With r2SCAN+rVV10, we obtain for molybdenum-site niobium (site 2 of 2) in VMo2TaS8 (Pmm2) (1-in-4 replacement) a substitution energy E_sub of -0.55 eV.
Calculations on LaRuNiAs2 (P4/nmm) with HSE06 yield a theoretical energy band gap of 0.00 eV.
With AM05, we obtain for rubidium-site barium in RbICl (P-1) (1-in-10 replacement) (remark: doubtful: it includes the strain energy of another functional's geometry) a substitution energy E_sub of -1.64 eV.
With r2SCAN, we obtain for SnS2 (Fd-3m) an enthalpy of formation of -0.50 eV atom⁻¹. In the lab, SnS2 (P-3m1) shows a formation enthalpy of -153.6 kJ/mol (298 K).
Calculations on P substituting for Se (site 2 of 2) in Nb2MoSe2Te4 (P3m1) (25% P) with r2SCAN+rVV10 yield an average DOS within approximately ±0.4 eV of the Fermi level of 0.534 states/eV per atom.
With r2SCAN, we obtain for W substituting for Ta in Ti7TaC4 (R3m) (1 in 4) a lattice constant a of 6.099 Å, a length of lattice vector c of 14.90 Å, an average distance from the impurity site to the 3 nearest atoms of 2.089 Å and a ΔV_atom/V_atom of -0.731 %.
Calculations on CrAg7 (Fm-3m) with HSE06 yield an average DOS within approximately ±0.4 eV of the Fermi level of 0.258 states/eV per atom, a near-EF spin polarization of -9.17 % and a maximum site-projected spin moment of 4.290 μ_B.
With HSE06, we obtain for Ru5Ni3(11-20) surface (P3m1) (4.0 Å slab) a magnetic moment per atom of 0.79 μB per atom.
Calculations on Zr2Co2Sn (P4/mbm) with PBEsol yield a V/N of 16.4 Å³/atom.
Calculations on a sheet of TeAsI (P21/m) (3 layers) with GW (G0W0@r2SCAN) yield a theoretical minimum direct band gap of 1.608 eV.
Calculations on the (110) surface of chalcopyrite ZnSnN2 (I-42d) (6.7 Å film) with PET-OMat-S+D3(BJ) (machine-learned potential) yield a surface formation energy of 1.79 J m⁻².
Calculations on the (001) surface of Sr5Sn2 (C2/c) (8.4 Å film) with PBEsol yield an average DOS within approximately ±0.2 eV of the Fermi level of 0.708 states/eV per atom.
Calculations on Li substituting for Mg (4-fold site) in Mg6YAg4 (P-6m2) (1 in 18) with GAM (remark: doubtful: it includes the strain energy of another functional's geometry) yield a substitution energy E_sub of 0.08 eV.
With HSE06, we obtain for a (10-11) thin film of Au4InGa2 (approximately 11 Å thick, indexed in the ordered unit cell, with Al on the outermost Ga sites) an average DOS within approximately ±0.2 eV of the Fermi level of 0.253 states/eV per atom.
With r2SCAN, we obtain for neutral rhodium on the lithium site in LiScRhSb (F-43m) (64-atom simulation cell) a net spin magnetization integrated over the cell of 2 μ_B and a maximum site-projected spin moment of 0.822 μ_B.
With r2SCAN, we obtain for the (010) surface of SrMg2O3 (Immm) (8.3 Å film) an E_vac − E_CBM of 1.38 eV.